First-principles data

LiPt8Cu15 in Fmmm; r²SCAN; magnetic moment per atom: 0.00 μB/atom
Tb7FeI12 in R-3; r²SCAN+rVV10 (remark: 4f moments left out; the magnetic order is undecided); magnetic moment per atom: 0.05 μB/atom
TaPt5Be in P4/mmm; r²SCAN; magnetic moment per atom: 0.00 μB/atom
gamma-Nb4N3; r²SCAN; magnetic moment per atom: 0.00 μB/atom
LiCaAs in P6_3mc; r²SCAN+rVV10; magnetic moment per atom: 0.00 μB/atom
Ac2C2N in C2/m; r²SCAN+rVV10; magnetic moment per atom: 0.00 μB/atom
Cs5As3O10 in P2_12_12_1; r²SCAN+rVV10; magnetic moment per atom: 0.00 μB/atom
NiP3 in Im-3; r²SCAN; magnetic moment per atom: 0.00 μB/atom
Ti20Ga7Sn8 in Cmcm; r²SCAN (remark: the magnetic order is undecided); magnetic moment per atom: 0.00 μB/atom
Cs3PS4 in Pnma; r²SCAN; magnetic moment per atom: 0.00 μB/atom
Hf3Si3As2Te in P4/nmm; r²SCAN; magnetic moment per atom: 0.00 μB/atom
ScInSe3 in R3m; r²SCAN+rVV10; magnetic moment per atom: 0.00 μB/atom
AcRhAsO in P4/nmm; GGA-PBEsol (remark: the magnetic order is undecided); magnetic moment per atom: 0.05 μB/atom
Mg4CdZnTe2Se4 in P21; r²SCAN+rVV10; magnetic moment per atom: 0.00 μB/atom
LiInI2 in I-42d; HSE06+D3; magnetic moment per atom: 0.00 μB/atom
Nd8PaO4(AsO4)7 in P1; r²SCAN (remark: 4f moments left out); magnetic moment per atom: 0.00 μB/atom